Sr2La2MgTi3O12 in P21/c by r2SCAN → electron mass (along c) 0.48 m_e, electron mass (along b) 0.52 m_e
C18H16BrS8 in P-1 by r²SCAN+rVV10 → interband ε2 (0.5 eV) 0.87, interband ε2 (0.75 eV) 0.83, interband ε2 (1 eV) 0.01, interband ε2 (1.25 eV) 0.00, interband ε2 (1.5 eV) 0.00, interband ε2 (2 eV) 1.2
KEu4F10 in I4/m by r2SCAN → states at the Fermi level 1.10 per eV per atom
Cs5AsP4Se12 in P4_2/m by HSE06 → calculated least direct gap 2.42 eV, calculated band gap with spin-orbit coupling 2.37 eV